Computed values

PBE0-D3(BJ)//ωB97X-D3(BJ) run on the gas-phase ion-pair formation e⁻ + Se(NH2)(OtBu) → Se(NH2)⁻ + OtBu⁺ (rearranged) + e⁻ (remark: not checked against measurements) finished: thermochemical threshold energy at 0 K = 6.81 eV
r²SCAN+rVV10 run on polar o-phase (Pca21) ZrO2 (001) film with 6 layers of metal ions and vacuum on both sides, polar axis c, 1×2 cell, with 2 × (OH⁻ added on the positive face and H⁺ added on the negative face), doped with 2 Sm for Zr and 1 O vacancy per 53 Å² cell, dopants in the outermost cation layer at the polarization's positive face (remark: not checked against measurements; includes a lasting rearrangement of the host) finished: mean effective coordination number of Sm = 6.1, mean bond length of Sm = 2.375 Å, mean Bader charge of Sm = 2.17 e, shortest distance from Sm to Sm = 3.62 Å, shortest distance from Sm to O vacancy = 2.40 Å, mean change in the bond vectors far from the dopants = 0.02 Å
PBEsol on HSE06 geometries run on HZO (Pc, no. 7), (W_Hf–Sc_Hf) defect complex, polar orthorhombic phase, Hf and Zr in alternate (001) planes, charge 0, spin 1/2, about C1 symmetry, nucleus: Hf with 7 O at 2.03 to 2.26 Å, 3.8 Å from the atom with the most spin (remark: hardly checked against measurements for such a metal; the isotropic part lacks core polarization) finished: isotropic ¹⁷⁷Hf hyperfine coupling a = 3.49 MHz, axial ¹⁷⁷Hf hyperfine coupling b (A∥ = a + 2b) = 0.37 MHz
DFT (r2SCAN) run on 4H-silicon carbide, (Al_Si–Al_Si) defect complex, on the hexagonal site of Si and the hexagonal site of Si, net spin 1 μB at charge -1 and 0 μB at charge -2 (remark: the pair isn't bound at some charges) finished: mass-weighted displacement ΔQ between the charge states (-1/-2) = 0.52 amu^½ Å, largest displacement of an atom between the charge states (-1/-2) = 0.04 Å
PBEsol on r²SCAN+rVV10 geometries run on freestanding (001)-oriented monoclinic Hf0.5Zr0.5O2 (P21/c) thin film with a thickness of 6 cation layers, Hf and Zr in alternate planes, 2×1 cell, bare, doped with 1 Ca for Hf and 1 O vacancy per 53 Å² cell, dopants in the outermost cation layer at the face with the lower vacuum level before doping (remark: not checked against measurements) finished: solution energy (taking up rock-salt CaO and giving off monoclinic HfO2) = -0.959 eV per Ca, change on doping in the vacuum-level step (face with the higher vacuum level before doping minus face with the lower vacuum level before doping) = 0.93 eV
CCSD(T)//ωB97X-D3(BJ) run on gas-phase dissociative ionization e⁻ + AlF3(thf) → AlF2(thf) + F⁺ + 2 e⁻, thf: tetrahydrofuran (remark: not checked against measurements) finished: thermochemical threshold energy at 0 K = 24.55 eV
r²SCAN ΔSCF on r²SCAN+rVV10 geometries run on α-cristobalite SiO2 (101) with silanol number αOH = 4.9 nm⁻² (single silanols), C atom (in C10H10LaO3; bonded to H, 2 C and La; C-C 1.41 to 1.42 Å, C-La 2.83 Å; one of 5 alike) of the adsorbed product of the step O-La(C5H5)2* + O3 → O-La(C5H5)(C5H5O3)* (earlier: LaCp3 binds at O-H and loses Cp as CpH), coverage 0.61 per nm² (remark: not checked against measurements; the product may have lower forms) finished: core-level C 1s binding-energy shift (relative to C bonded to H, 2 C and La in gaseous LaCp3) = -0.37 eV, initial-state part of the C 1s shift (relative to C bonded to H, 2 C and La in gaseous LaCp3) = 0.15 eV, final-state (screening) part of the C 1s shift (relative to C bonded to H, 2 C and La in gaseous LaCp3) = -0.52 eV
HSE06 on r²SCAN geometries run on Si (Fd-3m), interstitial Hf at the 90° Shockley partial, Burgers vector 1/6⟨112⟩, line along ⟨110⟩, glide plane (111), core structure: glide set, with the single-period reconstruction, one defect per 15.4 Å of line (remark: the same calculation in r2SCAN missed its lab check; the clean core has a lower form, which was corrected for) finished: binding energy to the dislocation (positive if they attract, Fermi level 0.1 eV above the valence band) = 1.41 eV, binding energy to the dislocation (positive if they attract, Fermi level 0.98 eV above the valence band) = 1.65 eV
ωB97M-V//ωB97X-D3(BJ) run on gaseous Zr(OMe)3(SMe2), name: (dimethyl sulfide)trimethoxozirconium (remark: not checked against measurements) finished: adiabatic ionization energy = 4.34 eV
DFT (r2SCAN) run on polar orthorhombic (Pca21) ZrO2 with Mg on 6.25% of the cation sites and compensating vacancies on 3.12% of the O sites, (001) film at 0% biaxial strain, one quasi-random Zr30Mg2O62 cell, uniform polarization reversal with the polar and spacer layers swapping roles (remark: not checked against measurements; the polar phase is strongly distorted) finished: switching barrier = 29.0 meV per formula unit, energy of the reversed state relative to the start, with the dopants left in place = 25.5 meV per formula unit, spontaneous polarization (half the charge switched along c) = 40.5 μC/cm²
transition-state theory with Eckart tunneling on PW6B95-D3(BJ)//ωB97X-D3(BJ) run on bimolecular gas-phase abstraction step CH3 + Zn(C2H5)2 → CH4 + Zn(C2H4)(C2H5) finished: log10 of the rate constant in cm³ molecule⁻¹ s⁻¹ (100 °C, high-pressure limit) = -16.5, log10 of the rate constant in cm³ molecule⁻¹ s⁻¹ (200 °C, high-pressure limit) = -15.8, log10 of the rate constant in cm³ molecule⁻¹ s⁻¹ (300 °C, high-pressure limit) = -15.3, log10 of the rate constant in cm³ molecule⁻¹ s⁻¹ (400 °C, high-pressure limit) = -14.9
rev-vdW-DF2//r²SCAN+rVV10 run on hydroxylated α-Al2O3(1-102), with 4.1 terminal OH and 4.1 bridging OH per nm², after replacing 8.2 OH per nm² by F, 1.22 nm² cell (remark: a rebuilt layer, which a real surface needn't reach; the starting surface has a lower form) finished: shift of the vacuum level from the unmodified surface (against the potential deep in the slab) = 1.32 eV
HSE06 ΔSCF on r²SCAN+rVV10 geometries run on fluorinated (-111) face of monoclinic-phase HfO2 carrying 18.3 fluorine atoms per square nanometer, Si atom (bonded to 4 O) of intact adsorbed Si(OEt)4, coverage 0.76 per nm² (remark: not checked against measurements; the surface is metastable, as it has a lower form; a bond of the surface opens) finished: core-level Si 2p3/2 binding-energy shift (relative to Si bonded to 4 O in gaseous Si(OEt)4) = 2.28 eV
optB88-vdW//rev-vdW-DF2 run on the reaction Al(CH3CH(CH2)CH3)3* → Al(CH3CH(CH2)CH3)2* + CH3CH(CH2)CH3* on Al/Sc-terminated Al3Sc(111) precovered with 2.5 (Cp) per nm², 2.03 nm² cell (remark: the same calculation in rev-vdW-DF2 missed its lab check on clean surfaces' barriers; the surface itself rearranges; it binds differently on the clean surface) finished: energy of the transition state less that on the clean surface, both relative to the gas = 0.88 eV
TASK on r²SCAN geometries run on ZnO (space group P6_3mc) doped with 5.9×10²⁰ cm⁻³ of Ta replacing 1.39% of the Zn atoms, periodic array of neutral dopants, at the undoped r2SCAN lattice, site symmetry 3m, no spin-orbit coupling (remark: not checked against measurements; another form is close in energy, and other methods may prefer it) finished: Fermi level above the conduction band edge = 0.533 eV
PBE0-D3(BJ)//ωB97X-D3(BJ) run on vapor-phase oxidative addition (OA) step Pt(CH3)2(CO)2 + Si2H6 → Pt(SiH3)2(CH3)2(CO)2 (remark: the same calculation in ωB97M-V missed its lab check on transition metals' reaction enthalpies) finished: reaction enthalpy at 298 K = -16.0 kJ/mol